First-principles data

We ran MEAM (force field) on MnFe5Ni (R3m) (remark: without LO-TO splitting) and found that its highest zone-center phonon frequency is 258 cm-1.

We ran PET-OMat-S+D3(BJ) (machine-learned potential) on PbMg2Zn2SeTe4 (Cm) and found that its lowest optical phonon at the zone centre (negative if imaginary) is 18.59 cm⁻¹.

When Mn5SeTe4 (I-4m2) (AFM, alternating (100) planes) is calculated with DFT (PBEsol), the volume is 27.5 Å³/atom.

When CrB-type YGe is calculated with HSE06 hybrid DFT, the transverse speed of sound in a polycrystal is 3.204 km/s and the elastic Debye temperature is 372.6 K.

We ran vdW-DF2 on LiPS (P21/m) and found that its volume is 20.3 Å³/atom.

When CdSb2 (Pa-3) is calculated with DFT-LDA, the bulk modulus is 59 GPa.

We ran DFT (PBEsol) on MnPt4CoNi3 (Imm2) (+1% equibiaxial strain in (001)) and found that its calculated band gap is 0.00 eV.

When CaCdOS (P63mc) (+0.5% uniaxial strain along [0001]) is calculated with SCAN, the mean electron effective mass is 0.28 m_e.

We ran GAM on Co4CuSe8 (F-43m) (+1% equibiaxial strain in (111)) and found that its volume is 20.5 Å³/atom.

We ran MACE-MPA-0 (machine-learned potential) on BaAuZn2Ga (I4mm) and found that its bulk modulus is 45 GPa.

When BaAuSn3 (I4mm) (-2% biaxial strain in the (001) plane) is calculated with r2SCAN meta-GGA, the density of states within about 0.2 eV of the Fermi level is 0.207 states/eV per atom, the energy relative to the unstrained cell is 6.216 meV/atom and the mean in-plane stress, positive in tension is -1.817 GPa.

When Cs2Pb2STe2 (C2/m) is calculated with HSE06 hybrid DFT, the mean electron effective mass is 0.66 m_e.

When SmYCo (Immm) is calculated with SOGGA (remark: doubtful), the calculated band gap is 0.00 eV.

When Ti6C3S2 (C2/m) (-2% equibiaxial strain in (100)) is calculated with HSEsol, the volume is 12.3 Å³/atom.

When CdAlF5 (Immm) is calculated with SCAN, the calculated band gap is 5.39 eV.

We ran DFT (PBEsol) on Ru2Co3Si10 (R-3m) (at p = 5 GPa) and found that its volume is 13.1 Å³/atom.